Computed values

methylated amorphous SiO2 (a model of SiOCH), with 2.8 Si-CH3 and 1.4 OH per nm², reaction O-H* + AlEt3 → O-AlEt2* + C2H6 (AlEt3 = triethylaluminium), 1.45 nm² cell by optB88-vdW//r2SCAN+rVV10 (remark: not checked against measurements; one patch of a glass that a learned potential made; the slab may have a lower form) → reaction energy with the products still adsorbed, referenced to the separated reactants -2.76 eV, ΔE_r for non-interacting reactants going to non-interacting products -2.21 eV, overall energy change from isolated reactants to isolated products (with annealing of the surface) -2.47 eV, reaction energy for desorption of the gaseous product 0.54 eV
*SiHCl → *SiH + *Cl over Mo(110) by optB88-vdW//rev-vdW-DF2 (remark: not checked against measurements) → ΔE_rxn (species adsorbed separately) -0.97 eV
the reaction CH3C(C)CHC(CH3)CH2O* → CH3C(C)CHC(CH3)CHO* + H* on Ru(0001) by rev-vdW-DF2 (remark: not checked against measurements) → ΔE_rxn (species adsorbed separately) -0.35 eV
the reaction CHC* → CH* + C* on Ir(211) by rev-vdW-DF2 (remark: not checked against measurements) → ΔE_rxn (species adsorbed separately) 0.23 eV